Calculated properties

With r2SCAN, we obtain for a (001)-oriented surface of tetragonal CuGa2S4 in P-42m (outermost layer half a plane of Cu, subsurface 2 S) a work function of 6.0 eV. With r2SCAN with HSE06 band edges, we obtain for H at an interstitial site (H_i) in orthorhombic LaRhO3 in Pnma a (0/+1) thermodynamic transition level above the valence band edge of 1.76 eV, a (0/+1) thermodynamic transition level below the conduction band edge of 0.38 eV, a (-1/0) thermodynamic transition level above the valence band edge of 2.03 eV and a (-1/0) thermodynamic transition level below the conduction band edge of 0.10 eV. Calculations on a random mixed crystal of Co0.746Pt0.254 in Fm-3m with r2SCAN yield a mixing energy of -29.0 meV/atom, an Ω (regular solution model) of -0.153 eV per shared site, a total spin moment per atom of 1.51 Bohr magnetons per atom, a ρ of 12.8 g/cm^3 and a volume in excess of the Vegard's law prediction of 2.2 %. Calculations on O vacancy diffusion in monoclinic HfO2 (charge state +2) with RPA+ on HSE06's orbitals (remark: not checked against measurements) yield an E_m (shortest jump, 2.53 Å) of 0.87 eV. With r2SCAN, we obtain for a small hole polaron in cubic Na2PtH6 in Fm-3m an E_ST of 1.07 eV, a trap level above the valence band edge of 2.80 eV and a lattice distortion energy of 1.73 eV. Calculations on a neutral O vacancy in NbO2 in I41/a (site 16f at 0.11 0.39 0.49, O-rich) with r2SCAN yield a change in total magnetic moment of 0.0 Bohr magnetons. With r2SCAN with HSE06 band edges, we obtain for a Ga interstitial (Ga_i) in triclinic GaAl3O6 in P-1 (remark: further charges may be stable) a (+1/+3) thermodynamic transition level above the valence band edge of 3.62 eV and a (+1/+3) thermodynamic transition level below the conduction band edge of 2.14 eV. With r2SCAN+rVV10 with HSE06 band edges, we obtain for monoclinic BaS2 in C2/c (remark: only lower bounds) a p-type pinning energy E_pin(p) − E_VBM of -0.32 eV and an n-type doping limit below the CBM of 0.61 eV. Calculations on a (01-12)-oriented surface of rhombohedral Bi in R-3m (outermost layer Bi, subsurface Bi) with r2SCAN+rVV10 yield a direction-averaged surface stress (tensile positive) of -0.6 N/m. With HSE06, we obtain for a Na–Mg defect pair (Na_Cu–Mg_Cu) in cubic Cu2O in Pn-3m (remark: the host may rearrange around Mg_Cu–Na_Cu(-1); the host may rearrange around Mg_Cu(-1)) an E_b (energy cost of separating the pair) for Fermi level at the conduction band minimum of 0.73 eV. With r2SCAN+rVV10, we obtain for a (001)-oriented surface of monoclinic C4H6O7Sr in P2_1 (outermost layer H (out of HO), subsurface half a plane of O, H, Sr, half a plane of O, O (out of HO) and O, from the bulk band edges) an E_vac − E_VBM of 5.8 eV. With r2SCAN with HSE06 band edges, we obtain for interstitial O in La3GaO6 in Cmc21 (remark: further charges may be stable) a (+1/+2) thermodynamic transition level above the valence band edge of 0.78 eV, a (+1/+2) thermodynamic transition level below the conduction band edge of 4.70 eV, a (0/+1) thermodynamic transition level above the valence band edge of 0.94 eV, a (0/+1) thermodynamic transition level below the conduction band edge of 4.54 eV, a (-2/0) thermodynamic transition level above the valence band edge of 2.37 eV and a (-2/0) thermodynamic transition level below the conduction band edge of 3.11 eV.